Formula; Space group; System; Functional; Remark; Result
monoclinic zirconia; -; Mo_Zr defect, net spin 1 μB at charge +1 and 2 μB at charge 0; r2SCAN; "the host also self-traps holes; from an extrapolated curve; such barriers missed their lab check, and real ones can be far lower"; classical capture barrier from the configuration-coordinate curves (hole capture at charge 0) 0.54 eV
diamond-cubic Ge; Fd-3m; N on Ge's site next to a vacancy of Ge, net spin 0 μB at charge -1 and 1 μB at charge -2; HISS; the spin is unsure; "mass-weighted displacement ΔQ between the charge states (-1/-2) 3.10 amu^½ Å; largest displacement of an atom between the charge states (-1/-2) 0.15 Å"